Compound & Space group & Case & Theory & Remark & Result \\
\hline
MnPS3 & C2/m, No. 12 & Co substituting for Mn, site fraction 1/6 & MACE-MPA-0 (machine-learned potential) & doubtful: it includes the strain energy of another functional's geometry & ΔE_sub 1.1 eV \\
InNiO3 & R3c, No. 161 & Cd substituting for Ni, site fraction 1/8 & vdW-DF2 & doubtful & M_tot per cell 6 μ_B \\